Computed values

dissociation step H2(a) → 2 H(a) over Ru(0001) with an adlayer of 2.9 CH2CHCH2 per nm², A = 1.02 nm²; RPBE//rev-vdW-DF2; intrinsic activation energy of the surface step, from the adsorbed reactant: 0.07 eV; Ea,rev (from separately adsorbed products): 0.63 eV; apparent activation barrier, referenced to the gas-phase reactant: -0.04 eV; TS energy shift, covered minus clean surface, gas-referenced: 0.21 eV
reaction Ir(C2H4)2(acac)* → Ir(CH3C(O)CC(CH3)O)(C2H4)2* + H* on Ir(211) precovered with 7.7 CO per nm², 1.82 nm² cell, acac: acetylacetonate; r²SCAN+rVV10//rev-vdW-DF2 (remark: the same calculation in rev-vdW-DF2 missed its lab check on clean surfaces' barriers); intrinsic activation energy of the surface step, from the adsorbed reactant: 0.63 eV; apparent activation barrier, referenced to the gas-phase reactant: -0.88 eV; TS energy shift, covered minus clean surface, gas-referenced: 2.10 eV
formation of RhF5* and F* from RhF6* on the Al/Rh-terminated RhAl(110) slab with C2H5 preadsorbed at a surface density of 4.0 nm⁻², A = 1.01 nm²; r²SCAN+rVV10//rev-vdW-DF2 (remark: the same calculation in rev-vdW-DF2 missed its lab check on clean surfaces' barriers; the layer rearranges into a higher form than its reference, and a lower one may exist; an adsorbed state may be short-lived; it may split as it lands; the top lies below the separated reactants or products); intrinsic activation energy of the surface step, from the adsorbed reactant: -0.02 eV
dissociation of adsorbed MoO2 into adsorbed MoO and O on C-precovered Mo(110) (7.1 C atoms per nm²), A = 1.12 nm²; r²SCAN+rVV10//rev-vdW-DF2 (remark: the same calculation in rev-vdW-DF2 missed its lab check on clean surfaces' barriers; the surface itself rearranges; the layer has a lower arrangement that the search missed; the search may have missed a lower arrangement of the layer; may include a further rebuilding of the surface); intrinsic activation energy of the surface step, from the adsorbed reactant: 1.45 eV
Mo(NH3)(PF3)4* → Mo(PF3)4* + NH3* on the Mo/N-terminated β-Mo2N(001) surface; r²SCAN+rVV10//rev-vdW-DF2 (remark: the same calculation in rev-vdW-DF2 missed its lab check; further bonds break past the saddle); intrinsic activation energy of the surface step, from the adsorbed reactant: 0.35 eV
splitting of surface-bound Si3H8 into adsorbed SiH3SiHSiH3 and one hydrogen adatom on the silicon-terminated (10-12) face of TaSi2 precovered with 15.7 fluorine atoms per square nanometer, A = 1.53 nm²; rev-vdW-DF2 (remark: this method missed its lab check on clean surfaces' barriers; the surface itself rearranges; the layer rearranges into a lower form than its reference; an adsorbed state may be short-lived; it may split as it lands; the layer has a lower arrangement that the search missed; counts from the reactant's rearranged layer; the top may be too high, as its layer is in a higher form than the reactant's; the search may have missed a lower arrangement of the layer; may include a further rebuilding of the surface); intrinsic activation energy of the surface step, from the adsorbed reactant: 1.31 eV
the reaction Al(N(CH3)2)2(EtCp)* → Al(N(CH3)2)2* + (EtCp)* on Al-terminated Ni2Al3(10-11); RPBE//rev-vdW-DF2 (remark: an adsorbate's ring lies on the surface, and has nearly left its metal); intrinsic activation energy of the surface step, from the adsorbed reactant: 0.53 eV
elementary step AlCl2I* + * → AlCl2* + I* on NiAl(100) with Al termination; RPBE//rev-vdW-DF2; intrinsic activation energy of the surface step, from the adsorbed reactant: 0.18 eV; apparent activation barrier, referenced to the gas-phase reactant: -1.80 eV
the reaction Ni(CH2CHCH2)2* → Ni(CH2CHCH2)(CH2CHCH)* + H* on Si-terminated NiSi2(111) precovered with 15.6 Ni per nm², 1.15 nm² cell; optB88-vdW//rev-vdW-DF2 (remark: the same calculation in rev-vdW-DF2 missed its lab check on clean surfaces' barriers; an adsorbed state may be short-lived; the barrier may be too low, as DFT didn't follow the whole path); intrinsic activation energy of the surface step, from the adsorbed reactant: 0.56 eV
CNH2* dissociation into NH2* and C* on the Co/Si-terminated CoSi2(110) surface; RPBE//rev-vdW-DF2; intrinsic activation energy of the surface step, from the adsorbed reactant: 1.58 eV
dissociation of adsorbed RhCl3 into adsorbed RhCl2 and Cl on CH3-precovered Rh(111) (7.0 CH3 per nm²), A = 1.01 nm²; RPBE//rev-vdW-DF2 (remark: the saddle has no imaginary mode on a rigid slab); intrinsic activation energy of the surface step, from the adsorbed reactant: 0.54 eV; apparent activation barrier, referenced to the gas-phase reactant: -0.80 eV
the reaction SiH3CH3* → CH3* + SiH3* on Si-terminated C54-TiSi2(111) precovered with 8.8 Si per nm², 1.36 nm² cell; rev-vdW-DF2 (remark: this method missed its lab check on clean surfaces' barriers); intrinsic activation energy of the surface step, from the adsorbed reactant: 1.61 eV; Ea,rev (from separately adsorbed products): 2.21 eV; apparent activation barrier, referenced to the gas-phase reactant: 1.31 eV